Simulation summary

Crystal  Space group  Method  Result
Pd4Ge3Si  Pm  r2SCAN meta-GGA  second-order elastic constant C44 66.8 GPa; second-order elastic constant C55 88.6 GPa; second-order elastic constant C66 76.0 GPa; second-order elastic constant C15 2.5 GPa; second-order elastic constant C25 0.4 GPa; second-order elastic constant C35 -4.1 GPa
NiMgSc4  F-43m  r2SCAN meta-GGA  second-order elastic constant C11 89.1 GPa; second-order elastic constant C12 55.0 GPa; second-order elastic constant C44 29.3 GPa
La2I5  P21/m  r2SCAN+rVV10  second-order elastic constant C46 -3.1 GPa
Rh6Y2Si  Fm-3m  r2SCAN meta-GGA  second-order elastic constant C11 272 GPa; second-order elastic constant C12 128 GPa; second-order elastic constant C44 44.1 GPa
C15H9BrN2O  P-1  r2SCAN+rVV10  second-order elastic constant C24 4.1 GPa; second-order elastic constant C25 2.5 GPa; second-order elastic constant C26 1.4 GPa; second-order elastic constant C34 13.2 GPa; second-order elastic constant C35 6.6 GPa; second-order elastic constant C36 5.4 GPa
PdPS4  P-1  r2SCAN+rVV10  second-order elastic constant C24 -11.1 GPa; second-order elastic constant C25 7.7 GPa; second-order elastic constant C26 -5.7 GPa; second-order elastic constant C34 -8.8 GPa; second-order elastic constant C35 4.1 GPa; second-order elastic constant C36 -6.3 GPa
Zn2AuNi3  P4/mmm  r2SCAN meta-GGA  second-order elastic constant C11 209 GPa; second-order elastic constant C12 148 GPa; second-order elastic constant C13 171 GPa; second-order elastic constant C33 187 GPa; second-order elastic constant C44 110 GPa; second-order elastic constant C66 97.3 GPa
BaFeC2O6  P-1  r2SCAN+U  second-order elastic constant C45 0.2 GPa; second-order elastic constant C46 -8.9 GPa; second-order elastic constant C56 14.3 GPa